Calculated properties

## reaction Al(CH3CH(CH2)CH3)2F* → Al(CH3CH(CH2)CH3)F* + CH3CH(CH2)CH3* on Al-terminated D023-ZrAl3(110)
rev-vdW-DF2 results
aluminum-carbon distance in the activated complex (bond being broken): 2.43 angstrom
imaginary frequency of the transition state (magnitude, rigid slab): 74 1/cm
net QTAIM charge on the adsorbate in the transition state: -1.14 e
ΔE_ZPE‡ for the forward reaction: -0.01 eV

## AlH(CH3)2* → AlH(CH3)* + CH3* on PF3-precovered (2.9 nm⁻²) Al/Ir-terminated IrAl(110), 1.02 nm² cell
rev-vdW-DF2 results
remark: the layer rearranges into a higher form than its reference, and a lower one may exist
aluminum-carbon distance in the activated complex (bond being broken): 2.88 angstrom
imaginary frequency of the transition state (magnitude, rigid slab): 37 1/cm
net QTAIM charge on the adsorbate in the transition state: 0.54 e
ΔE_ZPE‡ for the forward reaction: -0.03 eV